{"formula": "AgSr₄F₁₀", "sg": "R3̄m, #166", "case": "(011̄8) slab, F termination above F and Sr, from the bulk band edges", "xc": "DFT-HSE06", "E_vac − E_CBM [eV]": 5.2}
{"formula": "ordered In₀.₂₅Ga₀.₇₅Sb", "sg": "P4̄3m, #215", "case": "(110) slab, InGaSb₂ termination above Ga₂Sb₂, from the bulk band edges", "xc": "DFT-HSE06", "E_vac − E_CBM [eV]": 4.2}
{"formula": "indium phosphide", "case": "(110) slab, InP termination above InP, from the bulk band edges", "xc": "r2SCAN+rVV10", "E_vac − E_CBM [eV]": 4.3, "measured": "electron affinity 4.38 eV (single crystal, (110) face, photoelectric threshold minus gap)"}
{"formula": "Sb₂AsS₂", "sg": "C2/m, #12", "case": "(100) slab, Sb termination above S and AsS, from the bulk band edges", "xc": "r2SCAN+rVV10", "E_vac − E_CBM [eV]": 3.8}
{"formula": "barium nickel fluoride", "sg": "Cmc2₁, #36", "case": "(110) slab, F termination above Ba, from the bulk band edges", "xc": "r2SCAN+U", "E_vac − E_CBM [eV]": 1.1}
{"formula": "lithium arsenide", "sg": "P6₃/mmc, #194", "case": "(101̄1) slab, Li termination above 2 Li, from the bulk band edges", "xc": "DFT-HSE06", "E_vac − E_CBM [eV]": 2.0}
{"formula": "pauflerite (vanadium(IV) oxide sulfate)", "case": "(100) slab, O (out of O₃S) termination above O, V, O₂S (out of O₃S), O, O and O₃S, from the bulk band edges", "xc": "DFT-HSE06", "E_vac − E_CBM [eV]": 7.0}
{"formula": "Sn2(BF4)F3", "sg": "Pnma", "case": "(100) surface, ending in 2 F over SnB, F, 2 F, F and F, from the bulk band edges", "xc": "DFT-HSE06", "E_vac − E_CBM [eV]": 2.3}
{"formula": "ethylenediammonium tetrachlorocadmate", "sg": "P2₁/c, #14", "case": "(010) slab, HCl termination above H, from the bulk band edges", "xc": "DFT-HSE06", "E_vac − E_CBM [eV]": 2.8}
{"formula": "NbSr₂Li₃N₄", "sg": "Pnnm, #58", "case": "(001) slab, 2 Li (out of Li₂SrN₂) termination above SrN₂ (out of Li₂SrN₂) and Li₂Sr₂Nb₂N₄, from the bulk band edges", "xc": "DFT-r2SCAN", "E_vac − E_CBM [eV]": 0.4}
{"formula": "Al₇Sr₆O₁₆F", "sg": "I4̄2d, #122", "case": "(110) slab, O (out of AlO) termination above a half-occupied layer of Al₂O₄, Al, O, SrO₂, Al (out of AlO) and Sr, from the bulk band edges", "xc": "DFT-r2SCAN", "E_vac − E_CBM [eV]": 1.9}
{"formula": "CsOH·2H₂O", "sg": "Pca2₁, #29", "case": "(010) slab, O termination above H, from the bulk band edges", "xc": "DFT-HSE06", "E_vac − E_CBM [eV]": 0.4}
{"formula": "HgCs₂O₂", "sg": "I4/mmm, #139", "case": "(110) slab, HgCs2O2 termination above HgCs2O2, from the bulk band edges", "xc": "DFT-HSE06", "E_vac − E_CBM [eV]": 1.1}
{"formula": "yttrium oxytungstate", "sg": "P2₁2₁2₁, #19", "case": "(011) slab, a half-occupied layer of O termination above a half-occupied layer of O and WO, from the bulk band edges", "xc": "DFT-r2SCAN", "E_vac − E_CBM [eV]": 3.8}
{"formula": "In2(C2O4)(SeO3)2·4H2O", "sg": "P-1", "case": "(001) surface, ending in O over O and H, from the bulk band edges", "xc": "DFT-HSE06", "E_vac − E_CBM [eV]": 2.5}
{"formula": "AlBa₂S₄", "sg": "P1̄, #2", "case": "(100) slab, S termination above AlS, from the bulk band edges", "xc": "DFT-HSE06", "E_vac − E_CBM [eV]": 2.7}
{"formula": "ReTm₆O₁₂", "sg": "R3̄, #148", "case": "(145̄0) slab, 2 O termination above Tm₆ReO₈, from the bulk band edges", "xc": "DFT-r2SCAN", "remark": "4f levels left out", "E_vac − E_CBM [eV]": 3.5}
{"formula": "Sn(SeO3)2", "sg": "P21/c", "case": "(011) surface, ending in O over Se and O, from the bulk band edges", "xc": "DFT-HSE06", "E_vac − E_CBM [eV]": 3.9}
{"formula": "LaSb₅O₁₂", "sg": "R3̄m, #166", "case": "(0001) slab, a half-occupied layer of La termination above Sb, from the bulk band edges", "xc": "DFT-HSE06", "E_vac − E_CBM [eV]": 2.0}
{"formula": "ScPSe₂S₂", "sg": "P1̄, #2", "case": "(011) slab, Se termination above S, P and Sc, from the bulk band edges", "xc": "DFT-HSE06", "E_vac − E_CBM [eV]": 4.7}
{"formula": "AgLaSrTe₃", "sg": "Cmcm, #63", "case": "(011) slab, Ag termination above Te, from the bulk band edges", "xc": "r2SCAN+rVV10", "E_vac − E_CBM [eV]": 4.3}
{"formula": "SnCaSr₂Te₄", "sg": "P2/m, #10", "case": "(101̄) slab, SrSnTe₂ termination above SrCaTe₂, from the bulk band edges", "xc": "DFT-HSE06", "E_vac − E_CBM [eV]": 2.7}
{"formula": "ZnSrSbF", "sg": "P4/nmm, #129", "case": "(102) slab, ZnF termination above Sb, from the bulk band edges", "xc": "DFT-r2SCAN", "E_vac − E_CBM [eV]": 3.4}
{"formula": "ZnAgF₃", "sg": "Pm3̄m, #221", "case": "(210) slab, AgF termination above ZnF₂, from the bulk band edges", "xc": "DFT-HSE06", "E_vac − E_CBM [eV]": 4.6}
{"formula": "Sr₂P₄O₁₂·6H₂O", "sg": "P1̄, #2", "case": "(010) slab, 2 H termination above H and O, from the bulk band edges", "xc": "DFT-HSE06", "E_vac − E_CBM [eV]": 0.6}
{"formula": "ordered Hg₀.₅Cd₀.₅Te", "sg": "P3m1, #156", "case": "(101̄0) slab, CdTe termination above HgTe, from the bulk band edges", "xc": "DFT-HSE06", "E_vac − E_CBM [eV]": 4.8}
{"formula": "C₄H₁₆I₄N₂O₂Pb", "sg": "P2₁/c, #14", "case": "(001) slab, H termination above HI, from the bulk band edges", "xc": "r2SCAN+rVV10", "E_vac − E_CBM [eV]": 3.2}
{"formula": "C₈H₁₆FeN₄Na₂O₄S₂", "sg": "P2₁/c, #14", "case": "(101̄) slab, 2 H (out of 3 H) termination above CH, a half-occupied layer of H₆O₄N₂, S, CN, C₂H, 3 H, Na₂Fe, H (out of 3 H) and CH, from the bulk band edges", "xc": "DFT-HSE06", "E_vac − E_CBM [eV]": 0.9}
{"formula": "ordered SrSe₀.₂S₀.₈", "sg": "C2/m, #12", "case": "(101) slab, Sr₅SeS₄ termination above Sr₅SeS₄, from the bulk band edges", "xc": "r2SCAN+rVV10", "E_vac − E_CBM [eV]": 2.0}
{"formula": "SrGeWO6", "sg": "P312", "case": "(0001) surface, ending in half a plane of Sr over 3 O, from the bulk band edges", "xc": "DFT-r2SCAN", "E_vac − E_CBM [eV]": 1.8}
{"formula": "spinel tin nitride", "case": "(100) slab, a half-occupied layer of Sn termination above 2 N, from the bulk band edges", "xc": "DFT-r2SCAN", "E_vac − E_CBM [eV]": 4.9}
{"formula": "lithium hexafluorobismuthate", "sg": "R3̄, #148", "case": "(011̄2) slab, a half-occupied layer of F termination above 2 F and LiBi, from the bulk band edges", "xc": "DFT-r2SCAN", "E_vac − E_CBM [eV]": 7.4}